First-principles data

PBEsol predicts that Sc<sub>2</sub>Pd<sub>2</sub>Ge<sub>3</sub> in Cmcm, no. 63 has an atomic volume of 17.2 Å3/atom.